Simulation summary

When RbKTe2 (space group P63/mmc) is calculated with r2SCAN, the electronic permittivity by r2SCAN is 4.21.